DFT results

DFT (LDA) predicts that vanadium at the Ge position in rhombohedral GeTe (substitution level 1/16) (remark: doubtful: it includes the strain energy of another functional's geometry) has an energy of substitution of 0.9 eV. PET-OMAD-S (machine-learned potential) predicts that Sc₃Cu₂Ga₉ in #71 has a formation enthalpy of -0.5 eV/atom.